* V₂MoFe (Fm3̄m, no. 225): MACE-MPA-0 (machine-learned potential) (remark: without LO-TO splitting) top zone-centre optical mode 256 1/cm
* Ga₅N₃PAs (R3m, no. 160): LDA (remark: doubtful) density of states N(E) averaged over approximately E_F ± 0.2 eV 0.049 states/eV per atom
* Mg₂Hg₃S₄Se (Imm2, no. 44): HSE cell volume per atom 25.3 A^3/atom
* CdAl₂O₄ (cadmium aluminate) (P2₁/m, no. 11): r²SCAN (remark: doubtful) m_h* (harmonic average over directions) 0.980 mₑ
* Sc₄IrAg₂Zn (R3̄m, no. 166), at 4 GPa: OFR2 calculated bandgap 0.00 eV
* LaHgGa (P63/mmc): PET-OMat-S (machine-learned potential) enthalpy of formation -0.54 eV atom⁻¹
* HfZrCo₂Zn₂ (Amm2, no. 38), under +1.5% shear between [010] and [100]: r²SCAN calculated bandgap 0.00 eV
* InB4N5 (Imm2): HSE12s calculated E_g (direct) 3.661 eV, 50th-percentile optical transition energy 11.69 eV